| crystal | space group | method | formation energy per atom [eV atom⁻¹] |
|---|---|---|---|
| La2Zn6Ge3 | P-62m | r2SCAN meta-GGA | -0.51 |
| monoclinic InNpBr4 | C2/c | r2SCAN+rVV10 | -1.48 |
| tetragonal MnPt7Ge2Bi2 | I4/mmm | r2SCAN meta-GGA | -0.39 |
| BaSr(SeO4)2 | R-3 | r2SCAN meta-GGA | -1.81 |